DFT results

compound; theory; remark; base-10 logarithm of the desorption rate constant in s⁻¹ at 200 °C; base-10 logarithm of the desorption rate constant in s⁻¹ at 300 °C; base-10 logarithm of the desorption rate constant in s⁻¹ at 400 °C
CH2CH2CH2CH2CH2 ring adsorbed on Mo(321); detailed balance with unit sticking on rev-vdW-DF2; this method missed its lab check on binding energies; 10.2; 11.3; 12.1